Within DFT (r2SCAN), PrPd3Zn2 in P6/mmm is found to have a volumetric mass density of 9.20 g cm⁻³, a ΔE vs. competing phases of 4 meV per atom and an electronic density of states at the Fermi level N(E_F) of 0.43 per eV per atom.
Na2Ti3O7 in P21/m was studied in r²SCAN+rVV10, where its volumetric mass density equals 3.50 g cm⁻³, its ΔE vs. competing phases equals 15 meV per atom and its cohesive energy per atom equals 6.14 eV atom⁻¹. As measured, it has a density of 3.425 g/cm³ (298 K).
Gd2Ni3Si in P63/mmc was studied in DFT (r2SCAN), where its volumetric mass density equals 9.18 g cm⁻³, its ΔE vs. competing phases equals 24 meV per atom, its cohesive energy per atom equals 4.97 eV atom⁻¹ and its electronic density of states at the Fermi level N(E_F) equals 0.54 per eV per atom.
Mn3Ni in Pmm2 was studied in DFT (r2SCAN), where its volumetric mass density equals 7.12 g cm⁻³, its ΔE vs. competing phases equals 30 meV per atom, its cohesive energy per atom equals 3.70 eV atom⁻¹ and its electronic density of states at the Fermi level N(E_F) equals 0.61 per eV per atom.
MoOsZn4 in F-43m was studied in DFT (r2SCAN), where its volumetric mass density equals 11.35 g cm⁻³, its ΔE vs. competing phases equals 207 meV per atom, its cohesive energy per atom equals 3.14 eV atom⁻¹ and its electronic density of states at the Fermi level N(E_F) equals 0.56 per eV per atom.
Within r²SCAN+rVV10, LaNiSn2 in Cmcm is found to have a volumetric mass density of 7.77 g cm⁻³, a ΔE vs. competing phases of -25 meV per atom, a cohesive energy per atom of 4.75 eV atom⁻¹ and an electronic density of states at the Fermi level N(E_F) of 0.47 per eV per atom.
Within DFT (r2SCAN), Th4GeAs3 in Pm-3m is found to have a volumetric mass density of 9.27 g cm⁻³, a ΔE vs. competing phases of -3 meV per atom, a cohesive energy per atom of 5.98 eV atom⁻¹ and an electronic density of states at the Fermi level N(E_F) of 0.51 per eV per atom.
Within DFT (r2SCAN), BaRh2Si2 in P21/c is found to have a volumetric mass density of 6.49 g cm⁻³, a ΔE vs. competing phases of -111 meV per atom, a cohesive energy per atom of 5.41 eV atom⁻¹ and an electronic density of states at the Fermi level N(E_F) of 0.32 per eV per atom.
Within DFT (r2SCAN), LiGdO2 in Pnma is found to have a volumetric mass density of 6.30 g cm⁻³, a ΔE vs. competing phases of -1 meV per atom and a cohesive energy per atom of 5.89 eV atom⁻¹.
Within DFT (r2SCAN), LaNiIn in P-62m is found to have a volumetric mass density of 7.74 g cm⁻³, a ΔE vs. competing phases of 41 meV per atom, a cohesive energy per atom of 4.16 eV atom⁻¹ and an electronic density of states at the Fermi level N(E_F) of 0.94 per eV per atom.
Within DFT (r2SCAN), MgTi5Ga3 in P63/mcm is found to have a volumetric mass density of 5.38 g cm⁻³, a ΔE vs. competing phases of 46 meV per atom, a cohesive energy per atom of 4.14 eV atom⁻¹ and an electronic density of states at the Fermi level N(E_F) of 0.74 per eV per atom.
Within DFT (r2SCAN), Ag24CoSb7O32 in P1 is found to have a volumetric mass density of 7.63 g cm⁻³, a ΔE vs. competing phases of 23 meV per atom and a cohesive energy per atom of 3.58 eV atom⁻¹.